Computed values

1. LuAcSe2 (space group #166): r²SCAN+rVV10 total DOS at the Fermi energy calculated with SOC 0.33 per eV per atom
2. TlSe3 (space group #41): r²SCAN+rVV10 total DOS at the Fermi energy calculated with SOC 0.61 per eV per atom
3. IrPd12Pt3 (space group P4/mmm): DFT (r2SCAN) total DOS at the Fermi energy calculated with SOC 1.61 per eV per atom
4. Mn2Ni3IrGa2 (space group #115): DFT (r2SCAN) total DOS at the Fermi energy calculated with SOC 0.47 per eV per atom
5. Y2IrPd3Ge4 (space group #115): DFT (r2SCAN) total DOS at the Fermi energy calculated with SOC 0.48 per eV per atom
6. AgPt2Se4 (space group #227): DFT (r2SCAN) total DOS at the Fermi energy calculated with SOC 0.64 per eV per atom
7. Au2Se (space group #129): r²SCAN+rVV10 total DOS at the Fermi energy calculated with SOC 0.008 per eV per atom
8. ScHfIrAu (space group #99): DFT (r2SCAN) total DOS at the Fermi energy calculated with SOC 0.76 per eV per atom